Simulation summary

At the detailed balance with unit sticking on RPBE//rev-vdW-DF2 level, AlCpCl2 adsorbed on Al-terminated Al3Ti(110) (remark: the same calculation in rev-vdW-DF2 missed its lab check on binding energies) shows a log10 of the thermal desorption rate constant k_des in s⁻¹ at 200 °C of 8.8, a log10 of the thermal desorption rate constant k_des in s⁻¹ at 300 °C of 10.3 and a log10 of the thermal desorption rate constant k_des in s⁻¹ at 400 °C of 11.3. According to detailed balance with unit sticking on optB88-vdW//rev-vdW-DF2, Si2H6(ads) on HfSi(210) (Si-term., b < c < a) (remark: the same calculation in rev-vdW-DF2 missed its lab check on binding energies) has a log10 of the thermal desorption rate constant k_des in s⁻¹ at 200 °C of 0.7, a log10 of the thermal desorption rate constant k_des in s⁻¹ at 300 °C of 3.6 and a log10 of the thermal desorption rate constant k_des in s⁻¹ at 400 °C of 5.7.